Calculated properties

When an O atom (bonded to 1 Ga and 2 Zn; to 1 In, 1 Ga and 2 Zn without the defect; 3.74 Å from the defect) at interstitial H (charge -1; as a hydroxyl; nearest metals Ga at 2.4 Å, Zn at 2.6 Å, In at 2.7 Å, In at 2.7 Å and Zn at 3.0 Å) in amorphous In-Ga-Zn oxide (In:Ga:Zn = 1:3:6) is calculated with LAK on r2SCAN geometries (remark: such values missed their lab check; a learned potential made the glass; metals trap two of the electrons, and in HSE06 such forms are almost never as stable as charge +1), the quadrupole coupling C_Q of ¹⁷O is 4.83 MHz.

When an O atom (neighbours Ga at 1.87 Å (which has 4 O), Zn at 2.04 Å (4 O), In at 2.25 Å (6 O), In at 2.25 Å (5 O); 3.89 Å from the defect) at an O vacancy holding one H (charge -1; as H on metal; the missing O was bonded to 2 In and 2 Zn; nearest metals Zn at 2.1 Å, In at 2.2 Å, In at 2.3 Å, Zn at 2.3 Å and Ga at 3.4 Å) in amorphous InGaZnO4 of low density (5.24 g/cm³) is calculated with LAK on r2SCAN geometries (remark: such values missed their lab check; a learned potential made the glass; it may ionize in a larger cell; metals trap two of the electrons, and in HSE06 such forms are almost never as stable as charge +1), the quadrupole coupling C_Q of ¹⁷O is -1.43 MHz and the field-gradient asymmetry η is 0.52.

When an O atom (bonded to 1 In, 1 Ga and 2 Zn; to 1 In, 1 Ga and 1 Zn without the defect; 3.39 Å from the defect) at interstitial H (charge -1; as a hydroxyl; nearest metals Ga at 2.3 Å, Zn at 2.5 Å, In at 2.7 Å, In at 2.8 Å and Zn at 2.8 Å) in amorphous In-Ga-Zn-O (In:Ga:Zn = 2:1:1) is calculated with HSE06 on r2SCAN geometries (remark: such values missed their lab check; a learned potential made the glass; it may ionize in a larger cell; metals trap two of the electrons, and in HSE06 such forms are almost never as stable as charge +1; includes a lasting rearrangement of the glass), the quadrupole coupling C_Q of ¹⁷O is 3.45 MHz.

When an O atom (bonded to 3 In and 1 Zn; 3.57 Å from the defect) at interstitial H (charge -1; as a hydroxyl; nearest metals In at 2.7 Å, In at 2.7 Å, In at 2.9 Å, In at 3.1 Å and Zn at 3.1 Å) in amorphous indium-zinc oxide (1:1 In:Zn) is calculated with r²SCAN (remark: such values missed their lab check; a learned potential made the glass; it may ionize in a larger cell; metals trap two of the electrons, and in HSE06 such forms are almost never as stable as charge +1; includes a lasting rearrangement of the glass), the quadrupole coupling C_Q of ¹⁷O is 2.00 MHz and the field-gradient asymmetry η is 0.13.

We ran r²SCAN on an O atom (bonded to 1 In and 2 Ga; 3.68 Å from the defect) at interstitial H (charge +1; as a hydroxyl; nearest metals Ga at 2.4 Å, In at 2.6 Å, In at 2.7 Å, In at 2.9 Å and In at 3.0 Å) in amorphous In-Ga-Zn-O (In:Ga:Zn = 1:2:1) (remark: such values missed their lab check; a learned potential made the glass) and found that its quadrupole coupling C_Q of ¹⁷O is -4.66 MHz and its field-gradient asymmetry η is 0.68.

When an O atom (bonded to 4 Zn at 1.98 to 2.20 Å) in amorphous indium-zinc oxide (1:3 In:Zn) (defect-free, quenched sample 1) is calculated with r2SCAN with semicore states (remark: such values missed their lab check; a learned potential made the glass), the quadrupole coupling C_Q of ¹⁷O is -2.23 MHz.

We ran LAK on r2SCAN geometries on an O atom (bonded to 2 Ga and 1 Zn; 3.95 Å from the defect) at interstitial H (charge +1; as a hydroxyl; nearest metals Zn at 2.4 Å, Zn at 2.6 Å, In at 2.7 Å, In at 2.7 Å and In at 2.8 Å) in amorphous In-Ga-Zn-O (In:Ga:Zn = 2:2:1) (remark: such values missed their lab check; a learned potential made the glass) and found that its quadrupole coupling C_Q of ¹⁷O is 5.98 MHz.

When an O atom (bonded to 3 In and 1 Ga; 3.01 Å from the defect) at interstitial H (charge +1; as a hydroxyl; nearest metals In at 2.5 Å, In at 2.7 Å, In at 2.7 Å, Ga at 2.8 Å and Ga at 2.9 Å) in amorphous In-Ga oxide (In:Ga = 3:1) is calculated with LAK on r2SCAN geometries (remark: such values missed their lab check; a learned potential made the glass; includes a lasting rearrangement of the glass), the quadrupole coupling C_Q of ¹⁷O is 2.60 MHz.